crystal; symmetry; case; functional; mean distance from Te to its 3 nearest neighbours [Å]; mean distance from Se to its 3 nearest neighbours [Å]
PdNiTe2Se2; P2, no. 3; 2:2 superlattice; PBEsol; 2.628; 2.473